Simulation summary

Tl₃Ba₂NpTe₆ (C2/m) / r²SCAN+rVV10 / mean Bader basin volume (Tl) 32.8 Å³ / mean Bader basin volume (Ba) 29.3 Å³ / mean Bader basin volume (Np) 22.7 Å³ / mean Bader basin volume (Te) 46.6 Å³
TlZnInI₄ (P2₁/m) / r²SCAN+rVV10 / field gradient Vzz (In) -1.88 ×10²¹ V/m² / field gradient's asymmetry (In) 0.16 / quadrupole coupling size (In) 35.1 MHz / highest NQR line (In) 5.84 MHz
Gd₂RuGa₆ (Fm3̄m) / DFT (r2SCAN) / electrons per atom (filled shells, Gd 5d) 2.3 / band centre from the Fermi level (filled shells, Gd 5d) -2.72 eV / electrons per atom (filled shells, Gd 4f) 7.0 / band centre from the Fermi level (filled shells, Gd 4f) -5.45 eV / electrons per atom (filled shells, Ru 4d) 7.5 / band centre from the Fermi level (filled shells, Ru 4d) -2.20 eV
CaNi2O4 (Pbcm) / r²SCAN+U / elastic constant (C11) 242 GPa / elastic constant (C12) 73.3 GPa / elastic constant (C13) 74.8 GPa / elastic constant (C22) 247 GPa / elastic constant (C23) 125 GPa / elastic constant (C33) 304 GPa